Formula & Case & Functional & Remark & Result \\
\hline
W at the Ru(0001)/Ti(0001) coincidence interface & most stable site, one solute atom per 1.01 nm², matched at 16:13 surface cells, rotated by 13.9°, Ti strained by 2.2% and 2.2% & DFT-r2SCAN & an idealized interface, with no sites tried inside the Ti & smallest W-Ru spacing around the W solute 2.64 Å; Q$_{Bader}$(W solute) 0.91 e; Hirshfeld magnetic moment of the tungsten solute 0.00 μ_B; V$_{Voronoi}$ of the W solute 13.8 Å^3 \\
Al-site W at the [1$\bar{1}$0] symmetric tilt Σ3 (111) grain boundary in CsCl-type RuAl & most stable site, one solute atom per 0.62 nm² & DFT-r2SCAN & - & smallest W-Ru spacing around the W solute 2.50 Å; smallest W-Al spacing around the W solute 3.00 Å; Q$_{Bader}$(W solute) 0.86 e; Hirshfeld magnetic moment of the tungsten solute 0.00 μ_B; V$_{Voronoi}$ of the W solute 14.6 Å^3 \\